According to DFT-PBEsol, a neutral Sr vacancy (site 1 of 2) in Sr3TaGa2O9 [P-3m1] (30-atom cell, from the pure elements) has a formation energy of 9.23 eV.

At the DFT-r2SCAN level, a thin film exposing the (110) face of Rb2MnCu2Te4 (ca. 8 Å thick, in the ordered crystal's own setting) shows a largest spin moment on one atom of 3.833 μB.